First-principles data

Formula & Space group & Functional & Result \\
\hline
monoclinic AgBSe2 & #12 & r2SCAN+rVV10 & gap slope with pressure -301 meV/GPa; calculated gap slope with log volume 4.82 eV; calculated least direct gap slope with log volume 4.13 eV; hydrostatic bulk modulus 16.0 GPa \\
monoclinic Ti2NiSb & #11 & r²SCAN & absorption of a small sphere in water (400 to 700 nm) 13 μm²/μm³; absorption of a small sphere in water (700 to 1350 nm) 5.4 μm²/μm³ \\
LaPd4Ag2 & I4/mmm & r²SCAN & reflectance (450 nm) 48 %; reflectance (550 nm) 49 %; reflectance (633 nm) 51 %; reflectance (650 nm) 51 % \\
tetragonal Hf2Cu2Al & #127 & r²SCAN & unscreened plasma energy of free electrons 3.39 eV; least unscreened plasma energy over polarisations 2.28 eV; lowest plasmon 15.82 eV; plasmonic quality −ε1/ε2 at 633 nm 0.06; sunlight absorbed by an opaque piece 40 %; daylight through a 10 nm film 22 % \\
tetragonal Ca4Cd3In & #139 & r²SCAN & electrons per atom (filled shells, Cd 4d) 10; band centre from the Fermi level (filled shells, Cd 4d) -8.92 eV; electrons per atom (filled shells, In 5s) 1.7; band centre from the Fermi level (filled shells, In 5s) -5.20 eV; electrons per atom (filled shells, In 5p) 3.6; band centre from the Fermi level (filled shells, In 5p) -1.28 eV \\
hexagonal Ba2Sr3InAl5 & #187 & r²SCAN & field gradient Vzz (Ba) -3.36 ×10²¹ V/m²; field gradient's asymmetry (Ba) 0.00; quadrupole coupling size (Ba) 19.2 MHz; highest NQR line (Ba) 9.58 MHz; field gradient Vzz (In) 4.67 ×10²¹ V/m²; field gradient's asymmetry (In) 0.00 \\
orthorhombic TaNiB2 & #62 & r²SCAN & mean Bader basin volume (Ta) 11.5 Å³; mean Bader basin volume (Ni) 10.1 Å³; mean Bader basin volume (B) 8.1 Å³ \\
orthorhombic C5H3ClCuN2O2 & #57 & r2SCAN+rVV10 & nearest neighbours (C–H) 1.08 Å; nearest neighbours (C–O) 1.26 Å; nearest neighbours (C–N) 1.33 Å; nearest neighbours (Cu–N) 1.94 Å; nearest neighbours (Cu–Cl) 2.61 Å \\
monoclinic Na5AgGe2S7 & #15 & r²SCAN & bulk over shear modulus 2.07; longitudinal sound speed 4.10 km/s; transverse sound speed 2.22 km/s; mean sound speed 2.48 km/s; Debye temperature 262 K; minimum lattice thermal conductivity 0.60 W/(m K) \\
orthorhombic BaRh2B2 & #70 & r²SCAN & field gradient Vzz (B) 1.01 ×10²¹ V/m²; field gradient's asymmetry (B) 0.86; quadrupole coupling size (B) 0.990 MHz; highest NQR line (B) 0.553 MHz \\
tetragonal La2MgAlN & #123 & r²SCAN & mean Bader charge (La) 1.34 e; mean Bader charge (Mg) 1.44 e; mean Bader charge (Al) -2.03 e; mean Bader charge (N) -2.09 e \\
tetragonal Y2Sc4Ge3O2 & #139 & r²SCAN & magnetisation 0.047 T; spin polarisation at Fermi level 13 % \\